Sn4CuAu3 (No. 164), +2.4% strain applied along the [1-100] axis
functional: WC
density of states within about 0.2 eV of the Fermi level: 0.346 states/eV per atom

HfGeSi (No. 43), under an applied pressure of 1.5 GPa
functional: PBE
density of states within about 0.2 eV of the Fermi level: 0.312 states/eV per atom

RuCo3Si4 (R3), +3% biaxial strain in the (10-10) plane
functional: PBE
density of states within about 0.2 eV of the Fermi level: 0.479 states/eV per atom
spin polarisation near the Fermi level: -54.93 %
largest spin moment on one atom: 0.343 μB

TiNbSr2O6 (No. 123)
functional: optB86b-vdW
density of states within about 0.2 eV of the Fermi level: 0.194 states/eV per atom

Ni2AuIn2 (P3m1)
functional: PBEsol
density of states within about 0.2 eV of the Fermi level: 0.518 states/eV per atom

ZrSi (No. 65)
functional: WC
density of states within about 0.2 eV of the Fermi level: 0.477 states/eV per atom
mean Fermi velocity: 4.352 10⁵ m/s

YB6 (No. 221)
functional: r2SCAN+rVV10
density of states within about 0.2 eV of the Fermi level: 0.116 states/eV per atom

SbAlNP (No. 160), cell parameters taken from GaAlNP
functional: LDA
density of states within about 0.2 eV of the Fermi level: 0.288 states/eV per atom
mean Fermi velocity: 6.276 10⁵ m/s

InPtRuSb (No. 8), ε_biax = +2.4% in the (001) plane, all other strains zero
functional: PBEsol
density of states within about 0.2 eV of the Fermi level: 0.509 states/eV per atom

MoHfCN (No. 156), ε_biax = -3.6% in the (0001) plane, all other strains zero
functional: SCAN
density of states within about 0.2 eV of the Fermi level: 0.733 states/eV per atom
mean Fermi velocity: 3.130 10⁵ m/s

Au2In (P63/mmc), at 10 GPa
functional: MS2
density of states within about 0.2 eV of the Fermi level: 0.199 states/eV per atom

NbP (No. 62), under biaxial strain of +3.6% in the (100) plane
functional: WC
density of states within about 0.2 eV of the Fermi level: 0.430 states/eV per atom

ZrHfN2 (P4/mmm)
functional: PW91
density of states within about 0.2 eV of the Fermi level: 0.308 states/eV per atom
mean Fermi velocity: 10.10 10⁵ m/s

MoW4V3Zr2 (No. 35)
functional: PBEsol
density of states within about 0.2 eV of the Fermi level: 0.968 states/eV per atom

WMoCuAl5 (P4/mmm), +1.6% biaxial strain in the (001) plane, other dimensions held
functional: LDA
remark: doubtful
density of states within about 0.2 eV of the Fermi level: 0.126 states/eV per atom

PbO-type FeTe
functional: rev-vdW-DF2
density of states within about 0.2 eV of the Fermi level: 0.716 states/eV per atom
mean Fermi velocity: 2.910 10⁵ m/s
spin polarisation near the Fermi level: 15.09 %
largest spin moment on one atom: 1.957 μB
lab value: ordered moment = 2 μB (for Fe, approximate, slightly off-stoichiometric)